| Formula | Symmetry | Case | Method | Result |
|---|---|---|---|---|
| HfSnSi₂O₈ | Pm | +3% biaxial strain parallel to (001) | DFT (PBEsol) | volume 10 Å³ per atom |
| Mg₂PBr | P3m1 | - | DFT (LDA) | mean electron effective mass 0.19 electron masses |
| ZrNbCN | R3m | +1% biaxial strain parallel to (0001) | DFT (PBEsol) | density of states within about 0.2 eV of the Fermi level 0.338 states/eV per atom; mean Fermi velocity 6.708 10⁵ m/s; energy relative to the unstrained cell 3.688 meV/atom; mean in-plane stress, positive in tension 5.258 GPa |
| 2H-CuGaO2 | P63/mmc | +1% biaxial strain in the (11-20) plane, other dimensions held | DFT (LDA) | mean electron effective mass 0.47 electron masses |